Computed values

When tetragonal Hf2Fe4PbSr4Ba4O16Br6 (space group P-4m2, No. 115) (carriers: holes) is calculated with hybrid DFT (HSE06) (remark: without spin-orbit coupling), the mh* in the lightest direction (HSE06) is 0.24 m_0, the assured HSE06 hole DOS effective mass is 0.61 m_0, the valence band complexity factor Nv*K* from HSE06 is 2.2, the assured hole Fermi surface complexity factor (HSE06) is 2.2 and the HSE06 minimum direct VB1–VB2 splitting near the VBM is 0.98 eV.

When TiSnO3 (space group P-31c) (carriers: holes) is calculated with hybrid DFT (HSE06), the mh* in the lightest direction (HSE06) is 0.48 m_0, the largest principal hole effective mass (HSE06) is 0.49 m_0, the valence-band DOS effective mass md* from HSE06 is 0.47 m_0, the assured HSE06 hole DOS effective mass is 0.47 m_0, the valence band complexity factor Nv*K* from HSE06 is 1.0 and the assured hole Fermi surface complexity factor (HSE06) is 1.0.

We ran hybrid DFT (HSE06) on orthorhombic ordered Cd0.5Zn0.5As (space group Pca21, No. 29) (carriers: holes) and found that its mh* in the lightest direction (HSE06) is 0.21 m_0, its largest principal hole effective mass (HSE06) is 0.71 m_0, its assured HSE06 hole DOS effective mass is 0.40 m_0, its valence band complexity factor Nv*K* from HSE06 is 1.1, its assured hole Fermi surface complexity factor (HSE06) is 1.1 and its HSE06 minimum direct VB1–VB2 splitting near the VBM is 0.39 eV.

We ran hybrid DFT (HSE06) on rhombohedral germanium selenide (space group R-3m, No. 166) (carriers: holes) and found that its mh* in the lightest direction (HSE06) is 0.34 m_0, its largest principal hole effective mass (HSE06) is 0.63 m_0, its valence-band DOS effective mass md* from HSE06 is 0.98 m_0, its assured HSE06 hole DOS effective mass is 0.98 m_0, its valence band complexity factor Nv*K* from HSE06 is 2.8 and its assured hole Fermi surface complexity factor (HSE06) is 2.8.